According to GGA-PBEsol, Sn substituting for Ge in Y4Ge2N in I4/mmm (1 in 10) has a substitution energy E_sub of 0.1 eV. According to PBEsol+DMFT, a selenium-for-copper substitution in CuMoO4-III (substitution level 1/4) (remark: not the ground state) has a largest local d moment surviving at long times in the paramagnet of 0.936 μ_B and a maximum instantaneous local moment of a d shell of 1.662 μ_B. According to r²SCAN, the Cr1 Ru3(0001) surface in P63/mmc (6.3 Å slab) (remark: doubtful) has a computed band gap E_g of 0.0 eV. In experiments on TeO2 (α, P41212), the optical gap is 3.75 eV. According to r2SCAN+D3(BJ), gamma-TeO2 has a computed widest gap in the density of states around E_F of 3.487 eV and a computed E_gap (HOMO-LUMO) of 3.487 eV. At the r2SCAN+rVV10 level, Co1 Ni3 Ru3 in Imm2 shows a D(E) averaged from about 0.4 eV below to about 0.4 eV above E_F of 1.145 states/eV per atom, a spin polarization near the Fermi level of -20.75 % and a largest on-site spin moment of 2.063 μ_B. At the HSE06 level, the Au1 Br4 Cs5(110) surface in I4/mmm (14.4 Å slab) shows a valence band maximum below the vacuum level of 4.9 eV. According to r²SCAN, the (11-20) surface of CaTaN2 in R-3m (9.4 Å film) has a D(E) averaged from about 0.2 eV below to about 0.2 eV above E_F of 0.231 states/eV per atom. At the TM level, a (100)-oriented slab of K2 Na1 Nb1 Se4 (around 12 Å in thickness, indices relative to the ordered structure's axes, outermost Se exchanged for S) (remark: doubtful: the cell isn't fully relaxed) shows a computed band gap E_g of 1.8 eV. According to r²SCAN, C6 Nb2 Ta3 V1 in C2/m has an atomic volume of 11 Å3/atom. According to r2SCAN+SOC, Cu1 Ga4 Ir3 Sr2 in P-4m2 (remark: doubtful: it includes the strain energy of another functional's geometry) has a formation energy from the elements of -0.5 eV atom⁻¹. At the GGA-PBEsol level, a (100)-oriented slab of Al1 Bi1 O3 (around 8 Å in thickness, indices relative to the ordered structure's axes, outermost Bi exchanged for La) shows an electron affinity (EA) of 2.9 eV. At the GGA-PBEsol level, a neutral missing tin atom (site 1 of 2) in O9 Pb3 Sn2 Ti1 in P3m1 (relative to the pure elements, supercell of 30 atoms) shows an E_form of 9.8 eV. According to r²SCAN, a sulfur-for-oxygen substitution (next to 1 Ge and 2 Zr) in Ge1 O8 Ti1 Zr2 in Cmmm (substitution level 1/32) has a substitution energy E_sub of 4.7 eV. According to MACE-MPA-0 (machine-learned potential), HfTiMo2N2 in Imma has an atomic volume of 13 Å3/atom. At the mBEEF level, the Pd2 Ta1(100) surface in Immm (4.3 Å slab) shows an electron work function of 4.6 eV. At the r2SCAN+D3(BJ) level, Hf4S2Se5Te in Pm shows a unit cell dimension a of 6.479 Å, a b of 3.751 Å and a c lattice constant of 12.60 Å. At the WC level, the (0001) surface of MgAg4Al2 in R-3m (20.8 Å film) shows a D(E) averaged from about 0.2 eV below to about 0.2 eV above E_F of 0.277 states/eV per atom. According to HSE06, a neutral missing sulfur atom (next to 1 Al, 2 Cr and 1 Zn) in Al1 Cr1 S4 Zn1 in Imma (28 atoms per supercell) has a computed widest gap in the density of states around E_F of 1.276 eV, a computed E_gap (HOMO-LUMO) of 1.276 eV, a net spin magnetic moment per cell of 12 μ_B and a largest on-site spin moment of 3.042 μ_B. At the r²SCAN level, Al3 Ir1 in Pnma (remark: doubtful: it relaxed to a cell whose proportions differ from the given one's by over 8%) shows a D(E) averaged from about 0.4 eV below to about 0.4 eV above E_F of 0.186 states/eV per atom. According to PET-OMat-S+D3(BJ) (machine-learned potential), WSSe in Pnnm has a formation energy from the elements of -0.8 eV atom⁻¹. At the r²SCAN level, a platinum-for-silver substitution in Ag3 Se8 Sn1 Y3 in R-3m (substitution level 1/6) shows an average nearest-neighbor distance at the 6-coordinate dopant site of 2.880 Å and a change in cell volume per atom of 1.266 %. According to HSE06, the Ge1 Ni1 Ta2(010) surface in P21/m (3.6 Å slab) has a D(E) averaged from about 0.2 eV below to about 0.2 eV above E_F of 0.465 states/eV per atom. At the r2SCAN-L level, Al1 Mo2 Nb2 W1 in Cm shows a D(E) averaged from about 0.4 eV below to about 0.4 eV above E_F of 0.823 states/eV per atom. At the SOGGA11 level, Be3SeS2 in C2/m shows a m_h* (harmonic average over directions) of 0.605 m₀.